{"compound": "L10 IrTa", "system": "uniaxial strain ∥ [100]: +1%", "method": "r²SCAN", "density of states within about 0.2 eV of the Fermi level [states/eV per atom]": 0.709, "mean Fermi velocity [10⁵ m/s]": 6.501, "energy relative to the unstrained cell [meV/atom]": 1.871, "uniaxial stress, positive in tension [GPa]": 3.690}
{"compound": "Ti2BTe", "space_group": "R-3m", "method": "PBEsol", "density of states within about 0.2 eV of the Fermi level [states/eV per atom]": 0.651, "mean Fermi velocity [10⁵ m/s]": 3.347, "shear modulus (Hill average) [GPa]": 79.01, "Young's modulus (Hill average) [GPa]": 196.9, "elastic constant C11 [GPa]": 223.5, "elastic constant C12 [GPa]": 78.17}
{"compound": "Li7Ni", "space_group": "Fm-3m", "system": "lattice parameters set to NiAg7 values", "method": "OFR2", "density of states within about 0.2 eV of the Fermi level [states/eV per atom]": 0.434, "largest spin moment on one atom [μB]": 0.020}
{"compound": "TiNb2Mn3", "space_group": "P4/mmm", "system": "-1% uniaxial strain along [100]", "method": "r2SCAN+rVV10", "density of states within about 0.2 eV of the Fermi level [states/eV per atom]": 0.527, "spin polarisation near the Fermi level [%]": -46.83, "largest spin moment on one atom [μB]": 0.486}
{"compound": "Rh3Ni2", "space_group": "C2/m", "method": "PBEsol", "density of states within about 0.2 eV of the Fermi level [states/eV per atom]": 1.594, "shear modulus (Hill average) [GPa]": 129.3, "Young's modulus (Hill average) [GPa]": 334.6, "Poisson's ratio (Hill average)": 0.294, "longitudinal speed of sound in a polycrystal [km/s]": 6.210, "transverse speed of sound in a polycrystal [km/s]": 3.357}
{"compound": "AlRuHf4C2", "space_group": "P-6m2", "method": "HSE06", "density of states within about 0.2 eV of the Fermi level [states/eV per atom]": 0.424}
{"compound": "L12 Ir3Ti", "space_group": "Pm-3m", "system": "at 20 GPa", "method": "LDA", "density of states within about 0.2 eV of the Fermi level [states/eV per atom]": 0.599, "mean Fermi velocity [10⁵ m/s]": 5.411}
{"compound": "TiHf2Se4Te2", "space_group": "P3m1", "method": "LDA", "density of states within about 0.2 eV of the Fermi level [states/eV per atom]": 0.271}
{"compound": "Cu2Ge", "space_group": "Fm-3m", "method": "HSE06", "density of states within about 0.2 eV of the Fermi level [states/eV per atom]": 0.317, "mean Fermi velocity [10⁵ m/s]": 12.47}
{"compound": "SnGe7", "space_group": "R3", "method": "r2SCAN+SOC", "density of states within about 0.2 eV of the Fermi level [states/eV per atom]": 0.196}
{"compound": "Pb2C", "space_group": "I-4m2", "method": "HISS", "remark": "doubtful", "density of states within about 0.2 eV of the Fermi level [states/eV per atom]": 0.380}
{"compound": "TiTaAlC", "space_group": "P-6m2", "method": "r²SCAN", "density of states within about 0.2 eV of the Fermi level [states/eV per atom]": 0.337}
{"compound": "SnGaYAg", "space_group": "Pmmm", "method": "PBEsol", "density of states within about 0.2 eV of the Fermi level [states/eV per atom]": 0.364, "mean Fermi velocity [10⁵ m/s]": 7.695, "shear modulus (Hill average) [GPa]": 40.50, "Young's modulus (Hill average) [GPa]": 103.9, "Drude plasma energy (mean over directions) [eV]": 5.664, "resistivity times mean free path, ρλ (mean over directions) [10⁻¹⁶ Ω m²]": 13.50}
{"compound": "CuPdTiY", "space_group": "F-43m", "method": "r2SCAN+D3(BJ)-ATM", "density of states within about 0.2 eV of the Fermi level [states/eV per atom]": 0.984, "mean Fermi velocity [10⁵ m/s]": 3.270, "spin polarisation near the Fermi level [%]": 39.99, "largest spin moment on one atom [μB]": 1.262}
{"compound": "TiPt2", "space_group": "Immm", "method": "r²SCAN", "density of states within about 0.2 eV of the Fermi level [states/eV per atom]": 0.579, "mean Fermi velocity [10⁵ m/s]": 4.473}
{"compound": "AuCaAs", "space_group": "P-6m2", "system": "uniaxial strain ∥ [1-100]: +1.5%", "method": "r2SCAN+D3(BJ)-ATM+SOC", "density of states within about 0.2 eV of the Fermi level [states/eV per atom]": 0.241, "mean Fermi velocity [10⁵ m/s]": 4.385, "energy relative to the unstrained cell [meV/atom]": 1.507, "uniaxial stress, positive in tension [GPa]": 1.423}
{"compound": "Ti4W", "space_group": "I4/m", "method": "PBEsol", "density of states within about 0.2 eV of the Fermi level [states/eV per atom]": 1.588}
{"compound": "ZnPd5V", "space_group": "P4/mmm", "method": "HSE06", "density of states within about 0.2 eV of the Fermi level [states/eV per atom]": 0.210, "shear modulus (Hill average) [GPa]": 72.05, "Young's modulus (Hill average) [GPa]": 187.4, "elastic constant C11 [GPa]": 246.9, "elastic constant C12 [GPa]": 113.0, "elastic constant C13 [GPa]": 126.1}
{"compound": "Ni2RhSc", "space_group": "P4/mmm", "method": "LDA", "density of states within about 0.2 eV of the Fermi level [states/eV per atom]": 1.260, "mean Fermi velocity [10⁵ m/s]": 2.449, "largest spin moment on one atom [μB]": 0.000}
{"compound": "Zn3Si5", "space_group": "R-3m", "method": "HSE06", "density of states within about 0.2 eV of the Fermi level [states/eV per atom]": 0.344}
{"compound": "NiFeSi8", "space_group": "Cmmm", "method": "PBEsol", "density of states within about 0.2 eV of the Fermi level [states/eV per atom]": 0.216, "shear modulus (Hill average) [GPa]": 81.89, "Young's modulus (Hill average) [GPa]": 207.3, "Poisson's ratio (Hill average)": 0.266, "longitudinal speed of sound in a polycrystal [km/s]": 7.995, "transverse speed of sound in a polycrystal [km/s]": 4.517}
{"compound": "Al2CuIr", "space_group": "P6_3mc", "method": "LAK", "density of states within about 0.2 eV of the Fermi level [states/eV per atom]": 0.406}
{"compound": "WGe2 (tungsten digermanide)", "space_group": "I4/mmm", "method": "HSE06", "density of states within about 0.2 eV of the Fermi level [states/eV per atom]": 0.106}
{"compound": "CaRhF6", "space_group": "R-3", "method": "N12", "density of states within about 0.2 eV of the Fermi level [states/eV per atom]": 0.933, "spin polarisation near the Fermi level [%]": -97.81, "largest spin moment on one atom [μB]": 0.663}